When the etch step (*N)2(*NH)SiF + HF(g) → (*N)(*NH)SiF2 + *NH (HF breaking the Si-N back bond (to *N)) on β-Si3N4(0001) with 6.0 F and 6.0 NH per nm² (1.50 nm² cell) is calculated with r2SCAN+rVV10 (remark: the product has a lower form), the length of the newly formed Si–F bond in the product is 1.59 Å and the length of the newly formed N–H bond in the product is 1.01 Å.